DFT results

formula, symmetry, theory, result
RbScBr₃, P6₃/mmc, HSE06, computed E_gap 0.00 eV
KCu₄Se₃, P4/mmm, rev-vdW-DF2, magnetic moment per atom 0.00 μB/atom